Crystal & Symmetry & System & Theory & Remark & Result \\
\hline
PbGeSi14C4 & P1 & - & LDA & - & density of states within about 0.4 eV of the Fermi level 0.073 states/eV per atom \\
Nb10Si6C & P-31m & - & HSE06 & - & density of states within about 0.4 eV of the Fermi level 0.385 states/eV per atom \\
Ir2W2PO9 & Cm & far pair & vdW-DF3-opt2 & - & density of states within about 0.4 eV of the Fermi level 0.342 states/eV per atom \\
Fe2Pt2Cu3Ni3 & Pm & - & rMS-RPBEl & - & density of states within about 0.4 eV of the Fermi level 0.874 states/eV per atom; spin polarisation near the Fermi level -46.13 %; largest spin moment on one atom 2.915 μB \\
Ba2Rh3IrSn4 & P-4m2 & neutral interstitial Ir, 30-atom cell & GAM & - & density of states within about 0.4 eV of the Fermi level 0.601 states/eV per atom \\
SrAs & P-6m2 & Pb atom occupying an As lattice site, 4.17% Pb & PBEsol & - & density of states within about 0.4 eV of the Fermi level 0.193 states/eV per atom \\
MoSn3S4Te4 & Cm & - & MVS & - & density of states within about 0.4 eV of the Fermi level 0.443 states/eV per atom \\
Nb14RuPt & Cmmm & - & HSE06 & - & density of states within about 0.4 eV of the Fermi level 0.769 states/eV per atom \\
Y8GeP3Te4 & R-3m & neutral Y-site vacancy (next to 1 Ge, 2 P and 3 Te), 32-atom cell & PBEsol & - & density of states within about 0.4 eV of the Fermi level 0.284 states/eV per atom \\
Sr2YRh4Sb3 & P-4m2 & neutral Sr antisite on the Rh site (site 3 of 3), 30-atom cell & r²SCAN+SOC & doubtful: the average over energy may be far from the value at the Fermi level itself, and can even change the other way & density of states within about 0.4 eV of the Fermi level 0.551 states/eV per atom \\
Y2HfP3 & P-3m1 & Er atom occupying an Y lattice site, 1 in 8 & MS-B86bl & - & density of states within about 0.4 eV of the Fermi level 0.361 states/eV per atom; spin polarisation near the Fermi level -37.07 %; net spin moment of the cell 2.74 μB; largest spin moment on one atom 2.701 μB \\
ordered Ta0.5Nb0.5C & R3m & S atom occupying a C lattice site (site 5 of 8), 12.5% S & r²SCAN+SOC & - & density of states within about 0.4 eV of the Fermi level 0.336 states/eV per atom \\
PtSTe & Pm & Bi atom occupying a Te lattice site (site 1 of 4), 1 in 8 & r²SCAN+SOC & - & density of states within about 0.4 eV of the Fermi level 0.248 states/eV per atom \\
ordered Sn0.5Ge0.4375Si0.0625 & P3m1 & neutral interstitial Sn, 48-atom cell & r2SCAN & - & density of states within about 0.4 eV of the Fermi level 0.152 states/eV per atom \\
SrPtCuZn & R3m & Hg atom occupying a Zn lattice site, 1 in 8 & r2SCAN & doubtful & density of states within about 0.4 eV of the Fermi level 0.348 states/eV per atom \\
Si3C & P-3m1 & neutral C antisite on the Si site (next to 3 C), 32-atom cell & r2SCAN & - & density of states within about 0.4 eV of the Fermi level 0.160 states/eV per atom \\
PdNb2Se6 & C2/m & neutral interstitial Nb, 27-atom cell & LDA & - & density of states within about 0.4 eV of the Fermi level 0.344 states/eV per atom \\
Cu3Au-type PtCu3 & - & Ru atom occupying a Pt lattice site, 1 in 8 & WC & - & density of states within about 0.4 eV of the Fermi level 0.604 states/eV per atom; net spin moment of the cell 0.008 μB; largest spin moment on one atom 0.005 μB \\
Ca4Cd3CuO8 & I4/mmm & - & PBEsol & - & density of states within about 0.4 eV of the Fermi level 0.174 states/eV per atom \\
Ba2CuO3 & Immm & - & SCAN+rVV10 & - & density of states within about 0.4 eV of the Fermi level 0.121 states/eV per atom \\
Pt5SSe9 & P3m1 & neutral Se interstitial, 45-atom cell & r²SCAN-L & doubtful & density of states within about 0.4 eV of the Fermi level 0.222 states/eV per atom \\
Fe2Co3Pd3 & P3m1 & Li substituting for Pd (next to 6 Co and 6 Pd), 8.33% Li & HSE06 & - & density of states within about 0.4 eV of the Fermi level 0.322 states/eV per atom; spin polarisation near the Fermi level -38.96 %; net spin moment of the cell 53.42 μB; largest spin moment on one atom 3.390 μB \\
La2Au4Al3Si & P-4m2 & - & OFR2 & - & density of states within about 0.4 eV of the Fermi level 0.493 states/eV per atom \\
TiReMoS3Se3 & Cm & - & rVV10 & - & density of states within about 0.4 eV of the Fermi level 0.202 states/eV per atom; energy of mixing from TiMo2S3Se3 and TiRe2S3Se3 in the Cm structure -27.52 meV/atom \\